DFT results

compound & symmetry & system & method & remark & mean tensile surface stress (τ$_{11}$ + τ$_{22}$)/2 [N/m] \\
\hline
CsCu$_{2}$Br$_{3}$(131) & Cmcm, no. 63 & Cu-terminated, with Br beneath & r2SCAN+rVV10 & - & 0.0 \\
CdSnAsP(001) & I2$_{1}$2$_{1}$2$_{1}$, no. 24 & terminated by a half-occupied layer of As, with Sn beneath & r2SCAN+rVV10 & - & 1.1 \\
ordered Sc$_{2}$Te$_{0.5}$Se$_{0.5}$(001) & P2$_{1}$/m, no. 11 & Te-terminated, with Sc beneath & DFT-r2SCAN & - & 0.1 \\
KNdGeS$_{4}$(001) & P2$_{1}$, no. 4 & K-terminated, with S beneath & r2SCAN+rVV10 & 4f levels left out & 0.1 \\